chalcopyrite SnCdAs2, C_As, at the allowed chemical potentials that minimize its formation energy; r2SCAN+rVV10 with HSE06 band edges; formation energy with Fermi level in mid gap 2.89 eV
niobium selenide Nb5Se2 (space group I4/mmm, #139); r2SCAN+rVV10; theoretical band gap 0.00 eV
calcium chromium nitride Ca2CrN3 (space group P-1, #2), (010) slab, top layer Ca, then N, from the bulk band edges; r2SCAN (remark: The ionisation energy lies outside the usual range, so it may be wrong); ionization potential 1.73 eV
barium calcium silicide BaCaSi (space group Pnma, #62), (101) slab, top layer Ba, then Si, Ba and Ca, from the bulk band edges; HSE06; electron affinity 1.91 eV
MgSiO3 (space group Pbca, #61), Mg_Si, Wyckoff site 8c, atomic coordinates 0.2, 0.03, 0.84; r2SCAN with HSE06 band edges; transition level above valence band (-1/-2) 3.00 eV; transition level below conduction band (-1/-2) 3.76 eV
magnesium niobium nitride Mg2NbN3 (space group C2/c, #15), Al_Mg, at the allowed chemical potentials that minimize its formation energy; r2SCAN with HSE06 band edges (remark: further charges may be stable); formation energy with Fermi level in mid gap 0.24 eV
niobium vanadium sulfide Nb3VS6 (space group P6_322, #182), (0001) slab, top layer V, then 3 S and, on the other side, top layer 3 S, then 3 Nb; r2SCAN; mean surface energy 1.12 J/m²; mean tensile surface stress averaged over directions -0.1 N/m
ThP7 (space group P212121), (001) surface, ending in half a plane of P over 2 P; r2SCAN; work function 5.17 eV